DFT results

Calculations on BaHgIn3 in I4mm with r2SCAN+rVV10 yield a share of sunlight that a flat surface absorbs of 38 %, a plasmonic quality −ε1/ε2 at 633 nm of 0.16, a reflectance at 633 nm of 58 %, a transmittance of daylight through a film 10 nm thick of 20 % and a contrast of the reflectance between polarisations at 633 nm of 1 points.
With r2SCAN with the coupling to phonons, we obtain for Al2B6Mg in P6/mmm a Sommerfeld coefficient γ in r2SCAN of 2.37 mJ/(mol K²).
With HSE06, we obtain for CrO3 in Cmcm a computed band gap of 2.42 eV. Experimentally, CrO3 (Ama2) has an optical gap of 2.0 eV.
Calculations on Ho3Mg2P2Si2 in R-3m (element: Mg) with r²SCAN yield a mean screening shift of Mg 2p3/2 of 0.30 eV.
With r²SCAN, we obtain for AuRa in P6_3/mmc a formation energy of -0.68 eV per atom.
Calculations on Li3Pd2Pt in P-62m with r²SCAN yield a plasma energy in r2SCAN of 6.61 eV, a resistivity at 300 K of a square wire 8 nm wide in r2SCAN of 8.1 μΩ cm, a phonon-limited resistivity at 77 K by Ziman's formula in r2SCAN of 0.66 μΩ cm, a rise of the phonon-limited resistivity with temperature at 300 K in r2SCAN of 0.366 % per K, a Drude lifetime of the electrons at 300 K in r2SCAN of 27.5 fs and a ratio of the highest to the lowest resistivity by direction of 3.73.
Calculations on C2GeNb2Zr in P6_3/mmc with r²SCAN yield a volume of 13.9 Å³ per atom.
With r2SCAN+rVV10, we obtain for HgSeO2F in P-1 a density of 6.14 g/cm³, an energy above competing phases of 29 meV/atom and a cohesive energy of 2.98 eV/atom.
With the learned potential PET-MAD, at its own relaxed structure and not DFT's, we obtain for HfIrAs in P63mc a volume, as a learned potential alone relaxes it of 17.31 Å³ per atom, a formation energy, as a learned potential alone relaxes it of -0.816 eV per atom and an energy above rivals, as a learned potential alone relaxes it of 151 meV per atom.
Calculations on BK3N2 in R-3m with r2SCAN+rVV10 yield a net magnetic moment of 0.00 μB per atom.
Calculations on Ni2Si2Sr in I4/mmm with r²SCAN yield a volume of 16.7 Å³ per atom.
Calculations on Ba3TeO6 in C2/c (temperature: 300) with Boltzmann equation in r2SCAN yield a mean lattice thermal conductivity at 300 K by the Boltzmann equation in r2SCAN of 0.60 W/(m K), a lattice thermal conductivity in its worst direction at 300 K by the Boltzmann equation in r2SCAN of 0.54 W/(m K), a ratio of the best direction's lattice thermal conductivity to the worst's at 300 K by the Boltzmann equation in r2SCAN of 1.23, a mean width of the phonons, as a share of their frequency, in r2SCAN at 300 K of 7.9 % and a share of the lattice thermal conductivity that is tunnelling between modes in r2SCAN at 300 K of 69 %.
With r²SCAN, we obtain for BeHfSe3 in Cmc2_1 an electronic permittivity of 7.99.
With r²SCAN, we obtain for AlB4V in P6/mmm a formation energy of -0.38 eV per atom.
With r2SCAN+rVV10, we obtain for GeNaSbTe3 in P3m1 a lowest optical vibration at Γ of 52 cm⁻¹ and a highest vibration at Γ, with the longitudinal shift of 186 cm⁻¹.
Calculations on H2LiP in P-42_1m with r2SCAN+rVV10 yield a volume of 13.4 Å³ per atom.